DFT results

rhombohedral Ti-Mo compound Ti3Mo2 (space group R-3m), +2% (0001) biaxial strain; HISS; V/N: 16.6 Å3/atom
trigonal SrBeSbH (space group P3m1); DFT (PBEsol) (remark: without LO-TO splitting); maximum zone-center phonon frequency (no LO-TO splitting): 1464 1/cm
cubic W-Ir compound W7Ir (space group Pm-3); HSE06 hybrid DFT (remark: doubtful: it includes the strain energy of another functional's geometry); formation energy from the elements: 0.07 eV atom⁻¹
MgZrFe4 (space group F-43m); optB88-vdW; total magnetic moment per atom: 0.99 μ_B/atom